First-principles data

According to optB88-vdW, neutral interstitial hydrogen in Cu₂Pt₃Ba (space group P6/mmm) (36-atom supercell, referenced to the pure elements) (remark: doubtful: it includes the strain energy of another functional's geometry) has a formation energy E_f of 0.4 eV.

At the DFT-LDA level, a neutral aluminum-site vacancy (site 4 of 5) in Al₈CoTi₃ (space group P2/m) (24-atom supercell, referenced to the pure elements) (remark: doubtful: it includes the strain energy of another functional's geometry) shows a formation energy E_f of 2.8 eV.

According to r2SCAN meta-GGA, Cr₃W₂V (space group P4/mmm) has a computed electronic band gap of 0.0 eV.

At the GGA-PBEsol level, AlNi₂Nb (space group P4/mmm) shows a formation enthalpy of -0.5 eV per atom.

According to GGA-PBEsol, GaNiY (0 1 0) (space group Pnma) (t_film = 6.4 Å) has a density of states within about 0.2 eV of the Fermi energy of 0.912 states/eV per atom.

According to r2SCAN meta-GGA, Zr₃N₂ (0001) (space group R3̄c) (t_film = 10.4 Å) has a surface energy of 2.6 J/m^2.

According to HSE06 hybrid DFT, a neutral platinum-site vacancy in Cu₉AuPt₂ (space group P4/mmm) (48-atom supercell, referenced to the pure elements) (remark: doubtful: it includes the strain energy of another functional's geometry) has a formation energy E_f of 2.0 eV.

According to GLLB-SC, a 2D sheet of ordered Sb₂S₁.₅Se₁.₅ (space group Pmc2₁) (1L) has an orientationally averaged effective hole mass (harmonic average) of 0.361 m_0.

According to HSE06 hybrid DFT, the (10-10) surface of Y2Co3Ge (space group P63/mmc) (4.5 Å film) (remark: doubtful) has a spin polarisation of the electronic states near the Fermi level of 32.52 %.

At the GGA-PBEsol level, the (010) surface of NaAuSe2 (space group P21/c) (4.2 Å film) shows an ionisation energy of 4.8 eV.

At the HSE06 hybrid DFT level, In₅Al₇Fe₉ (space group P1) (remark: doubtful: it includes the strain energy of another functional's geometry) shows a formation enthalpy of 0.0 eV per atom.

According to HSEsol, AuZr₈ (0 0 1) (space group I4/mmm) (t_film = 6.3 Å) (remark: doubtful: it includes the strain energy of another functional's geometry) has a surface energy of 1.7 J/m^2.

According to HSE06 hybrid DFT, Fe substituting for Cu in chalcopyrite CuInSe2 (space group I-42d) (12.5% Fe) (remark: doubtful: the moment doesn't fit the electron count, so bands are partly filled on this k-mesh) has a computed largest gap near E_F of 0.542 eV, a computed HOMO-LUMO energy gap ΔE_HL of 0.000 eV, a cell spin magnetic moment of 3.25 Bohr magnetons and a largest on-site spin moment of 3.126 Bohr magnetons. When undoped CuInSe2 (chalcopyrite, I-42d) is measured, the band gap is 1.04 eV (300 K).

At the MGGAC level, a lead dopant on an antimony site in half-Heusler RhZrSb (dopant: Pb, 12.5%) shows a computed largest gap near E_F of 1.106 eV and a computed HOMO-LUMO energy gap ΔE_HL of 0.000 eV.

At the r2SCAN meta-GGA level, a zinc dopant on an aluminum site (next to 11 Al and 1 Ge) in Al₈Ge (space group I4/mmm) (1 in every 24 substituted) (remark: doubtful) shows a substitutional energy of 0.1 eV.

According to DFT-LDA, a (100) film of InP (about 14 Å thick, with Sb for the outermost P) has an E_vac − E_CBM of 4.2 eV.

At the N12 level, Sc3PtZn3Si2 (space group P31m) shows a density of states within about 0.4 eV of the Fermi energy of 0.406 states/eV per atom.

At the r2SCAN meta-GGA level, a (100) thin film of TaVC₂ (thickness ≈ 13 Å, Cr substituted for the outermost V) (remark: doubtful) shows a magnetic moment of 0.1 Bohr magnetons per atom.

At the r2SCAN meta-GGA level, an antimony dopant on a niobium site (site 1 of 2) in Nb₃CoS₆ (space group P6₃22) (1 in every 12 substituted) (remark: doubtful: a missing or small moment may come from starting with too little spin, or none) shows a substitutional energy of 5.5 eV.

According to HSE06 hybrid DFT, PtCo₈ (space group I4/mmm) (remark: doubtful: the cells may be in different spin or electronic states, so their differences needn't come from the stated change) has a density of states within about 0.4 eV of the Fermi energy of 0.409 states/eV per atom, a spin polarisation of the electronic states near the Fermi level of -58.97 % and a largest on-site spin moment of 2.065 Bohr magnetons.

According to r2SCAN meta-GGA, Zn₃Cu₂Ni (1 1 0) (space group P4/mmm) (t_film = 3.7 Å) (remark: doubtful) has a density of states within about 0.2 eV of the Fermi energy of 0.438 states/eV per atom.

At the optB88-vdW level, MgBa₂F₆ (101̄0) (space group P3̄m1) (t_film = 9.9 Å) shows a computed minimum vertical band gap of 5.093 eV.

According to TPSS, ZrTa2Ge6 (space group C222) has a computed electronic band gap of 0.0 eV.

According to r2SCAN meta-GGA, a neutral aluminum-site vacancy (site 1 of 2) in ordered Ga₀.₂₅Al₀.₇₅N (space group P4̄m2) (cell size N_atoms = 32) has an average outward displacement of the defect's nearest neighbors of 0.345 Å and a greatest distance moved by any host atom of 0.349 Å.